Computed values

ordered GeS0.25Se0.75 [Pm] (+1% biaxial strain in the (001) plane, other dimensions held) was studied in rev-vdW-DF2, where its energy relative to the unstrained structure equals 1.211 meV atom⁻¹ and its average in-plane stress (σ_xx + σ_yy)/2 (tensile > 0) equals 0.945 GPa. Within GGA-PBEsol, a two-dimensional structure of Pd1 Se6 Ta2 (+0.8% uniaxial strain in its plane, at right angles to a shortest lattice vector) is found to have a mean density of states in a window of roughly ±0.2 eV centred on E_F of 0.165 states/eV per atom, an energy relative to the unstrained structure of 0.508 meV atom⁻¹ and a σ_2D (uniaxial, tensile positive) of 0.606 N/m. Al4 Ni3 [C2/m] (+2.4% biaxial strain in the (100) plane) was studied in GGA-PBEsol, where its maximum first-shell bond length around nickel equals 2.517 Å and its lattice strain Δd/d_0 of the (100) planes equals -3.980 %. Au1 In2 Sb1 Sn2 [R3m] was studied in PET-MAD-S 1.6 (machine-learned potential), where its bulk modulus K equals 52 GPa.